[r2SCAN+rVV10] AlGeSbO6 (P42nm): CB to CB+1 separation ΔE at the CBM k-point = 2.04 eV, closest approach in energy of the top valence band to the next lower band around the VBM = 0.49 eV, hole effective mass in the lightest direction = 1.24 m₀, mh* along the heaviest direction = 1.78 m₀, depth of the highest opposite-spin valence state below the valence band maximum = 0.00 eV, splitting between the top two valence bands at the VBM = 0.82 eV
[DFT-r2SCAN] Al2CuNaS4 (Pc, No. 7): CB to CB+1 separation ΔE at the CBM k-point = 0.86 eV, closest approach in energy of the top valence band to the next lower band around the VBM = 0.00 eV, hole effective mass in the lightest direction = 4.22 m₀, mh* along the heaviest direction = 19.76 m₀, depth of the highest opposite-spin valence state below the valence band maximum = 0.00 eV, splitting between the top two valence bands at the VBM = 0.16 eV
[r2SCAN+rVV10] ordered Mg0.5Zn0.5O (Pna21, No. 33): CB to CB+1 separation ΔE at the CBM k-point = 4.21 eV, closest approach in energy of the top valence band to the next lower band around the VBM = 0.00 eV, hole effective mass in the lightest direction = 3.47 m₀, mh* along the heaviest direction = 4.57 m₀, depth of the highest opposite-spin valence state below the valence band maximum = 0.00 eV, splitting between the top two valence bands at the VBM = 0.02 eV
[r2SCAN+rVV10] InGa3(BO3)4 (R-3): CB to CB+1 separation ΔE at the CBM k-point = 1.27 eV, closest approach in energy of the top valence band to the next lower band around the VBM = 0.02 eV, hole effective mass in the lightest direction = 2.63 m₀, mh* along the heaviest direction = 48.25 m₀, depth of the highest opposite-spin valence state below the valence band maximum = 0.00 eV, splitting between the top two valence bands at the VBM = 0.19 eV
[DFT-r2SCAN] HfSr2SiO6 (Fm-3m, No. 225): CB to CB+1 separation ΔE at the CBM k-point = 0.00 eV, closest approach in energy of the top valence band to the next lower band around the VBM = 0.00 eV, hole effective mass in the lightest direction = 1.85 m₀, mh* along the heaviest direction = 1.85 m₀, depth of the highest opposite-spin valence state below the valence band maximum = 0.00 eV, splitting between the top two valence bands at the VBM = 0.00 eV
[r2SCAN+rVV10] AlAgCs2F6 (Fm-3m, No. 225): CB to CB+1 separation ΔE at the CBM k-point = 3.33 eV, closest approach in energy of the top valence band to the next lower band around the VBM = 0.00 eV, hole effective mass in the lightest direction = 11.09 m₀, mh* along the heaviest direction = 11.09 m₀, depth of the highest opposite-spin valence state below the valence band maximum = 0.00 eV, splitting between the top two valence bands at the VBM = 0.34 eV
[r2SCAN+rVV10] cubic scandium oxide: CB to CB+1 separation ΔE at the CBM k-point = 0.56 eV, closest approach in energy of the top valence band to the next lower band around the VBM = 0.00 eV, hole effective mass in the lightest direction = 3.54 m₀, mh* along the heaviest direction = 3.54 m₀, depth of the highest opposite-spin valence state below the valence band maximum = 0.00 eV, splitting between the top two valence bands at the VBM = 0.00 eV
[a calculation of effective masses (r2SCAN on HSE06's structure, without spin-orbit coupling)] sodalite-type tetracalcium trialuminate: CB to CB+1 separation ΔE at the CBM k-point = 2.39 eV, closest approach in energy of the top valence band to the next lower band around the VBM = 0.00 eV, depth of the highest opposite-spin valence state below the valence band maximum = 0.00 eV, splitting between the top two valence bands at the VBM = 0.00 eV
[DFT-r2SCAN] calcium oxide (I4/m, No. 87): CB to CB+1 separation ΔE at the CBM k-point = 1.23 eV, closest approach in energy of the top valence band to the next lower band around the VBM = 0.00 eV, hole effective mass in the lightest direction = 0.68 m₀, mh* along the heaviest direction = 2.92 m₀, depth of the highest opposite-spin valence state below the valence band maximum = 0.00 eV, splitting between the top two valence bands at the VBM = 0.24 eV
[r2SCAN+rVV10] TlHo2(AsO4)3 (C2/c): CB to CB+1 separation ΔE at the CBM k-point = 0.86 eV, closest approach in energy of the top valence band to the next lower band around the VBM = 0.00 eV, hole effective mass in the lightest direction = 3.89 m₀, mh* along the heaviest direction = 17.66 m₀, depth of the highest opposite-spin valence state below the valence band maximum = 0.00 eV, splitting between the top two valence bands at the VBM = 0.01 eV
[r2SCAN+rVV10] Li6MgTe4 (P42/nmc): CB to CB+1 separation ΔE at the CBM k-point = 0.01 eV, closest approach in energy of the top valence band to the next lower band around the VBM = 0.00 eV, hole effective mass in the lightest direction = 0.95 m₀, mh* along the heaviest direction = 1.03 m₀, depth of the highest opposite-spin valence state below the valence band maximum = 0.00 eV, splitting between the top two valence bands at the VBM = 0.00 eV
[r2SCAN+rVV10] TlGa(SO4)2F2 (P21/c): CB to CB+1 separation ΔE at the CBM k-point = 0.58 eV, closest approach in energy of the top valence band to the next lower band around the VBM = 0.03 eV, hole effective mass in the lightest direction = 2.10 m₀, mh* along the heaviest direction = 8.62 m₀, depth of the highest opposite-spin valence state below the valence band maximum = 0.00 eV, splitting between the top two valence bands at the VBM = 0.14 eV
[r2SCAN+rVV10] MgSnO4H2 (P21/c, No. 14): CB to CB+1 separation ΔE at the CBM k-point = 2.22 eV, closest approach in energy of the top valence band to the next lower band around the VBM = 0.00 eV, hole effective mass in the lightest direction = 2.69 m₀, mh* along the heaviest direction = 9.60 m₀, depth of the highest opposite-spin valence state below the valence band maximum = 0.00 eV, splitting between the top two valence bands at the VBM = 0.07 eV
[r2SCAN+rVV10] Al3GaGe4As4O24 (Cmm2, No. 35): CB to CB+1 separation ΔE at the CBM k-point = 1.10 eV, closest approach in energy of the top valence band to the next lower band around the VBM = 0.05 eV, hole effective mass in the lightest direction = 1.26 m₀, mh* along the heaviest direction = 3.04 m₀, depth of the highest opposite-spin valence state below the valence band maximum = 0.00 eV, splitting between the top two valence bands at the VBM = 0.28 eV
[DFT-r2SCAN] AlSbSiO6 (P42nm): CB to CB+1 separation ΔE at the CBM k-point = 1.11 eV, closest approach in energy of the top valence band to the next lower band around the VBM = 0.50 eV, hole effective mass in the lightest direction = 1.24 m₀, mh* along the heaviest direction = 1.82 m₀, depth of the highest opposite-spin valence state below the valence band maximum = 0.00 eV, splitting between the top two valence bands at the VBM = 0.83 eV
[r2SCAN+rVV10] Li3TlF6 (P21/c): CB to CB+1 separation ΔE at the CBM k-point = 1.09 eV, closest approach in energy of the top valence band to the next lower band around the VBM = 0.00 eV, hole effective mass in the lightest direction = 2.20 m₀, mh* along the heaviest direction = 26.41 m₀, depth of the highest opposite-spin valence state below the valence band maximum = 0.00 eV, splitting between the top two valence bands at the VBM = 0.09 eV
[r2SCAN+rVV10] zinc silicate-II: CB to CB+1 separation ΔE at the CBM k-point = 3.94 eV, closest approach in energy of the top valence band to the next lower band around the VBM = 0.03 eV, hole effective mass in the lightest direction = 4.24 m₀, mh* along the heaviest direction = 8.52 m₀, depth of the highest opposite-spin valence state below the valence band maximum = 0.00 eV, splitting between the top two valence bands at the VBM = 0.15 eV
[DFT-r2SCAN] corundum (alumina): CB to CB+1 separation ΔE at the CBM k-point = 2.98 eV, closest approach in energy of the top valence band to the next lower band around the VBM = 0.00 eV, hole effective mass in the lightest direction = 2.26 m₀, mh* along the heaviest direction = 4.61 m₀, depth of the highest opposite-spin valence state below the valence band maximum = 0.00 eV, splitting between the top two valence bands at the VBM = 0.04 eV
[DFT-r2SCAN] chalcopyrite copper aluminum disulfide (I-42d, No. 122): CB to CB+1 separation ΔE at the CBM k-point = 0.03 eV, closest approach in energy of the top valence band to the next lower band around the VBM = 0.09 eV, hole effective mass in the lightest direction = 1.14 m₀, mh* along the heaviest direction = 1.85 m₀, depth of the highest opposite-spin valence state below the valence band maximum = 0.00 eV, splitting between the top two valence bands at the VBM = 0.17 eV; vs expt.: hole mass = 1.1 m_e (single crystal, heavy holes, topmost valence band V1, from exciton translation mass 1.0-1.3, exciton reflectivity analysis)
[r2SCAN+rVV10] Zn2SbB3O9 (P-3c1, No. 165): CB to CB+1 separation ΔE at the CBM k-point = 0.11 eV, closest approach in energy of the top valence band to the next lower band around the VBM = 0.00 eV, hole effective mass in the lightest direction = 1.52 m₀, mh* along the heaviest direction = 35.02 m₀, depth of the highest opposite-spin valence state below the valence band maximum = 0.00 eV, splitting between the top two valence bands at the VBM = 0.03 eV
[DFT-r2SCAN] Be4ZnS5 (I-4, No. 82): CB to CB+1 separation ΔE at the CBM k-point = 1.23 eV, closest approach in energy of the top valence band to the next lower band around the VBM = 0.00 eV, hole effective mass in the lightest direction = 0.75 m₀, mh* along the heaviest direction = 0.77 m₀, depth of the highest opposite-spin valence state below the valence band maximum = 0.00 eV, splitting between the top two valence bands at the VBM = 0.00 eV
[r2SCAN+rVV10] lithium tellurate (P4122, No. 91): CB to CB+1 separation ΔE at the CBM k-point = 1.20 eV, closest approach in energy of the top valence band to the next lower band around the VBM = 0.00 eV, hole effective mass in the lightest direction = 6.19 m₀, mh* along the heaviest direction = 26.95 m₀, depth of the highest opposite-spin valence state below the valence band maximum = 0.00 eV, splitting between the top two valence bands at the VBM = 0.01 eV
[r2SCAN+rVV10] LiCaTeI (P-3m1): CB to CB+1 separation ΔE at the CBM k-point = 0.14 eV, closest approach in energy of the top valence band to the next lower band around the VBM = 0.00 eV, hole effective mass in the lightest direction = 0.81 m₀, mh* along the heaviest direction = 26.77 m₀, depth of the highest opposite-spin valence state below the valence band maximum = 0.00 eV, splitting between the top two valence bands at the VBM = 0.00 eV
[r2SCAN+rVV10] AlGeAsO6 (Pc, No. 7): CB to CB+1 separation ΔE at the CBM k-point = 1.56 eV, closest approach in energy of the top valence band to the next lower band around the VBM = 0.11 eV, hole effective mass in the lightest direction = 1.15 m₀, mh* along the heaviest direction = 15.42 m₀, depth of the highest opposite-spin valence state below the valence band maximum = 0.00 eV, splitting between the top two valence bands at the VBM = 0.23 eV
[r2SCAN+rVV10] GaMgLiO3 (Cmc21, No. 36): CB to CB+1 separation ΔE at the CBM k-point = 2.30 eV, closest approach in energy of the top valence band to the next lower band around the VBM = 0.05 eV, hole effective mass in the lightest direction = 0.87 m₀, depth of the highest opposite-spin valence state below the valence band maximum = 0.00 eV, splitting between the top two valence bands at the VBM = 0.11 eV
[r2SCAN+rVV10] GaHg3F6 (R-3m, No. 166): CB to CB+1 separation ΔE at the CBM k-point = 0.47 eV, closest approach in energy of the top valence band to the next lower band around the VBM = 0.07 eV, hole effective mass in the lightest direction = 1.31 m₀, mh* along the heaviest direction = 7.43 m₀, depth of the highest opposite-spin valence state below the valence band maximum = 0.00 eV, splitting between the top two valence bands at the VBM = 0.74 eV
[DFT-r2SCAN] Al2Cu2TeS3 (C2, No. 5): CB to CB+1 separation ΔE at the CBM k-point = 0.98 eV, closest approach in energy of the top valence band to the next lower band around the VBM = 0.08 eV, hole effective mass in the lightest direction = 0.46 m₀, mh* along the heaviest direction = 3.00 m₀, depth of the highest opposite-spin valence state below the valence band maximum = 0.00 eV, splitting between the top two valence bands at the VBM = 0.12 eV
[DFT-r2SCAN] Al2CuLiS4 (P21, No. 4): CB to CB+1 separation ΔE at the CBM k-point = 0.20 eV, closest approach in energy of the top valence band to the next lower band around the VBM = 0.06 eV, hole effective mass in the lightest direction = 1.38 m₀, mh* along the heaviest direction = 12.74 m₀, depth of the highest opposite-spin valence state below the valence band maximum = 0.00 eV, splitting between the top two valence bands at the VBM = 0.20 eV